First-principles data

With ωB97M-V without VV10//ωB97X-D3(BJ), we obtain for gaseous Mo(PF3)3 (name: tris(trifluorophosphine)molybdenum) (remark: not checked against measurements) a mean static electronic polarizability of 16.3 Å³.

With ωB97M-V without VV10//ωB97X-D3(BJ), we obtain for gaseous InH(NMe2)2 (name: bis(dimethylamido)hydridoindium) (remark: not checked against measurements) a mean static electronic polarizability of 16.4 Å³.

Calculations on gaseous WH2 (name: tungsten dihydride) with ωB97M-V without VV10//ωB97X-D3(BJ) (remark: not checked against measurements) yield a mean static electronic polarizability of 8.40 Å³.

Calculations on gaseous PMe2 (name: dimethylphosphorus) with ωB97M-V without VV10//ωB97X-D3(BJ) (remark: not checked against measurements) yield a mean static electronic polarizability of 8.19 Å³.

Calculations on gaseous HfCp(NH2)2 (name: diamido(cyclopentadienyl)hafnium) with ωB97M-V without VV10//ωB97X-D3(BJ) (remark: not checked against measurements) yield a mean static electronic polarizability of 17.7 Å³.

Calculations on gaseous AlCl(NEtMe) (name: chloro(ethylmethylamido)aluminium) with ωB97M-V without VV10//ωB97X-D3(BJ) (remark: not checked against measurements) yield a mean static electronic polarizability of 14.1 Å³.

Calculations on gaseous VOF (name: fluorooxovanadium) with ωB97M-V without VV10//ωB97X-D3(BJ) (remark: not checked against measurements) yield a mean static electronic polarizability of 4.55 Å³.

Calculations on gaseous GaH3(PMe3) (name: trihydrido(trimethylphosphine)gallium) with ωB97M-V without VV10//ωB97X-D3(BJ) (remark: not checked against measurements) yield a mean static electronic polarizability of 15.2 Å³.

With ωB97M-V without VV10//ωB97X-D3(BJ), we obtain for gaseous TaF5(CO) (name: carbonylpentafluorotantalum) (remark: not checked against measurements) a mean static electronic polarizability of 7.86 Å³.

Calculations on gaseous In(SiMe3)Cl2 (name: dichloro(trimethylsilyl)indium) with ωB97M-V without VV10//ωB97X-D3(BJ) (remark: not checked against measurements) yield a mean static electronic polarizability of 19.9 Å³.

Calculations on gaseous NbMe (name: methylniobium) with ωB97M-V without VV10//ωB97X-D3(BJ) (remark: not checked against measurements) yield a mean static electronic polarizability of 14.9 Å³.

Calculations on gaseous Ge2H6 (name: digermane) with ωB97M-V without VV10//ωB97X-D3(BJ) (remark: not checked against measurements) yield a mean static electronic polarizability of 10.4 Å³.

With ωB97M-V without VV10//ωB97X-D3(BJ), we obtain for gaseous GeH3(SiH3) (name: (silyl)germane) (remark: not checked against measurements) a mean static electronic polarizability of 9.74 Å³.

Calculations on gaseous SnMeI (name: iodo(methyl)tin) with ωB97M-V without VV10//ωB97X-D3(BJ) (remark: not checked against measurements) yield a mean static electronic polarizability of 14.2 Å³.

With ωB97M-V without VV10//ωB97X-D3(BJ), we obtain for gaseous GeH2(NH2)2 (name: diaminogermane) (remark: not checked against measurements) a mean static electronic polarizability of 7.60 Å³.

With ωB97M-V without VV10//ωB97X-D3(BJ), we obtain for gaseous Mo(NtBu)2(NMe2) (name: bis(tert-butylimido)(dimethylamido)molybdenum) (remark: not checked against measurements) a mean static electronic polarizability of 30.6 Å³.